Calculated properties

Calculations on the gas-phase reaction HfCp2Me2 → HfCp2Me + Me with ωB97M-V//PBE0-D3(BJ) (remark: not checked against measurements) yield a bond dissociation enthalpy at 298 K of 288.9 kJ/mol, a Gibbs energy of reaction at 298 K and 1 bar of 235 kJ/mol, a Gibbs energy of reaction at 500 K and 1 bar of 200 kJ/mol and a Gibbs energy of reaction at 700 K and 1 bar of 166 kJ/mol.
With r²SCAN with HSE06 band edges, we obtain for As$_{Nb}$ in B-Nb$_{2}$O$_{5}$ (C2/c) (dopant-favourable growth limit, (Δμ_As, Δμ_Nb) = (-2.35, -7.36) eV with respect to the elements) (remark: not checked against measurements) a formation energy with Fermi level at valence band top (charge +4) of -2.42 eV, a formation energy with Fermi level at valence band top (charge +3) of -1.26 eV, a formation energy with Fermi level at valence band top (charge +2) of 0.03 eV, a formation energy with Fermi level at valence band top (charge +1) of 0.60 eV, a formation energy with Fermi level at valence band top (charge 0) of 1.60 eV and a formation energy with Fermi level at valence band top (charge -1) of 5.27 eV.
Calculations on the reaction MoOF4(g) + 3 HCOOH(g) → Mo(s) + 3 CO2(g) + H2O(g) + 4 HF(g) with CCSD(T) with measured sublimation enthalpies yield a reaction enthalpy at 298 K of -0.92 eV.
Calculations on the reaction O-H* + Ru(cymene)(chd) → O-Ru(cymene)(chd·H)* (Ru(cymene)(chd) = (1,3-cyclohexadiene)(p-cymene)ruthenium) at a full inhibitor layer of (dimethylamino)trimethylsilane (bound by SiMe3(NMe2) + H* → SiC3H9* + C2H7N; 2.8 per nm²) on amorphous SiO$_{2}$ film surface with an areal OH density of 4.1/nm² (1.45 nm² slab cell, gas phase at 10 Pa) with transition-state theory on optB88-vdW//r²SCAN+rVV10 (remark: not checked against measurements; a spectator ligand has slipped on or left its metal; one patch of a glass that a learned potential made; the product can fall back, so it assumes a further step that takes 1 s; the slab has a lower form; with estimated vibrations) yield a log10 of the net rate per site in s⁻¹, ignoring competing reactions (150 °C) of -30.4, a log10 of the net rate per site in s⁻¹, ignoring competing reactions (250 °C) of -27.7 and a log10 of the net rate per site in s⁻¹, ignoring competing reactions (350 °C) of -25.8.
With HSE06 on r²SCAN+rVV10 geometries, we obtain for La in place of Hf paired with a vacancy of O at the 180° domain wall on (100) in polar orthorhombic (Pca21) HfO2 (with the tetragonal pattern kept and the polar layers in register, charge +1, defect at (0, 0, 0) and (0.25, -0.25, -0.25) of the non-polar parent's cell, 3-fold O site, one defect per 51 Å² of wall) (remark: not checked against measurements; uncorrected for its images' field, which can attract the wall) a size of its energy difference between the two domains of 0.748 eV.
With r²SCAN + one-dimensional multiphonon theory with HSE06 coupling, we obtain for interstitial Rh in wurtzite GaN (P63mc) (net spin 1 μB at charge 0 and 0 μB at charge -1, in a metastable form at charge 0) (remark: from an extrapolated curve; other routes probably dominate; such values missed their lab check badly, and real capture can be far faster) a direct multiphonon capture cross-section at 300 K (hole capture at charge -1) of 1.5e-21 cm².
Calculations on the band of the O-H stretch of weakly hydrogen-bonded OH bonded to two Al (mixed with the O-H stretch of hydrogen-bonded OH bonded to two Al; one mode per cell) at the reacting site after the step O-H* + MoF6 → O-MoF5* + HF on (0001)-oriented α-Al$_{2}$O$_{3}$ with a hydroxylated surface (15.3 bridging OH sites/nm²) (1.4 nm² supercell) with PBEsol (remark: the product may have lower forms) yield a mean length of the stretching bonds of 0.973 Å.
With r²SCAN-D4/SMD//B3LYP-D4, we obtain for H$_{3}$O⁺-promoted hydrolysis of the Ge–Cl bond of Ge(OH)$_{3}$-Cl in aqueous acid (associative pathway, 3 additional explicit waters, etchant concentration 1 mol/L) (remark: this method missed its lab check; probably too high, as the hydronium must stay beside the bond) a Gibbs energy of the reactant complex relative to the separated reactants (25 °C) of 26.0 kJ/mol, a Gibbs energy of the first transition state relative to the separated reactants (Ge-O forms, 25 °C) of 43.9 kJ/mol, a Gibbs energy of the first intermediate relative to the separated reactants (adduct, 25 °C) of 36.3 kJ/mol, a Gibbs energy of the second intermediate relative to the separated reactants (adduct, 25 °C) of 55.9 kJ/mol, a Gibbs energy of the third transition state relative to the separated reactants (Ge-Cl breaks, 25 °C) of 69.9 kJ/mol and a Gibbs energy of the product complex relative to the separated reactants (25 °C) of 44.7 kJ/mol.